1. α-cristobalite SiO2(101) with 4.9 single silanols per nm², C atom (in C4H12NOSi; bonded to 3 H and N; one of 2 alike) of the adsorbed product of the step O-SiMe2(NMe2)* + N2O → O-SiMe(NMe2)(OMe)* + N2 (earlier: SiMe2(NMe2)2 binds at O-H and loses NMe2 as HNMe2), coverage 0.61 per nm²: PBEsol ΔSCF on r2SCAN+rVV10 geometries (remark: not checked against measurements; the product may have lower forms) core-level C 1s binding-energy shift (relative to C bonded to 3 H and N in gaseous SiMe2(NMe2)2) 0.34 eV
2. hydroxylated α-Al2O3(0001) (15.3 bridging OH/nm²), C atom (bonded to 2 H, C and In; one of 3 alike) of intact adsorbed InEt3, adsorbed at a surface density of 0.73 × 10¹⁴ per cm²: HSE06 ΔSCF on r2SCAN+rVV10 geometries (remark: not checked against measurements) core-level C 1s binding-energy shift (relative to C bonded to 2 H, C and In in gaseous InEt3) -1.37 eV
3. Mo(110) surface with a 1/2 ML (2×1) oxygen overlayer in threefold sites, C atom (bonded to H and 2 C; one of 2 alike) of intact adsorbed (benzene)(1,3-cyclohexadiene)ruthenium, adsorbed at a surface density of 0.89 × 10¹⁴ per cm²: RPBE ΔSCF on r2SCAN+rVV10 geometries (remark: not checked against measurements; partly dissociated, with a bond stretched by over 18%; at best metastable, as a reacted form is lower) core-level C 1s binding-energy shift (relative to C bonded to H, 2 C and Ru in gaseous Ru(C6H6)(chd), 1.41, 1.42 and 2.21 Å from its heavy neighbours, after adding the adsorbate-free surface's work function) -1.58 eV
4. hydroxylated (-111) surface of monoclinic HfO2 with 2.3 terminal and 2.3 bridging OH groups per nm², C atom (in C12H30HfN3; bonded to 2 H, N, C and Hf) of the adsorbed product of the step O-H* + Hf(NEt2)4 → O-Hf(NEt2)3* + HNEt2, adsorbed at a surface density of 0.76 × 10¹⁴ per cm²: r2SCAN ΔSCF on r2SCAN+rVV10 geometries (remark: not checked against measurements; the product may have lower forms) core-level C 1s binding-energy shift (relative to C bonded to 2 H, N and C in gaseous Hf(NEt2)4) 0.09 eV, initial-state part of the C 1s shift (relative to C bonded to 2 H, N and C in gaseous Hf(NEt2)4) 1.23 eV, final-state (screening) part of the C 1s shift (relative to C bonded to 2 H, N and C in gaseous Hf(NEt2)4) -1.14 eV